{"formula": "the reaction CH4* → CH3* + H* on Ru/Si-terminated CsCl-type RuSi(110) precovered with 8.2 CH3 per nm²", "case": "0.97 nm² cell", "xc": "harmonic transition-state theory on RPBE//rev-vdW-DF2", "remark": "the barrier may be too high, as the path starts above the reactants' lowest state; the surface itself rearranges; the layer rearranges into a higher form than its reference, and a lower one may exist", "log10 of the reaction probability per collision from the gas (300 °C, if the layer doesn't block it)": -26.3}